According to HSE06, In3AlP2Sb2 (#25) (lattice fixed to that of In3AlP2As2) has a computed smallest direct gap of 1.138 eV.
According to PBEsol, FeAuBi3 (#11) has a volume of 24.1 Å³ per atom.
At the PET-OMAD-S+D3(BJ) (machine-learned potential) level, B4PAsSb2 (R3m) shows a bulk modulus of 127 GPa.
At the r2SCAN level, Au3BiS4 (#121) shows a density of states within about 0.2 eV of the Fermi level of 0.619 states/eV per atom.
According to r2SCAN, W2Mo2GeSi7 (#99) has a lattice constant a of 3.221 Å, a lattice constant c of 15.72 Å, a density of 8.437 g/cm³ and a mean distance to the nearest neighbour of 2.589 Å.
According to r2SCAN+D3(BJ)-ATM, Zn6TiO8 (#225) (uniaxial strain ∥ [111]: -1.5%) has a computed smallest direct gap of 2.167 eV.
At the DD-r2SCANH level, SnI2 (stannous iodide) (#156) (lattice fixed to that of PbI2) shows a computed band gap of 2.85 eV. Measurements on unstrained SnI2 (C2/m) find a band gap of 2.4 eV.
According to HSE06, Zn5Se4Te (#119) (biaxial ε∥ = +1%, (100) plane) (remark: without LO-TO splitting) has a highest zone-center phonon of 233 cm⁻¹.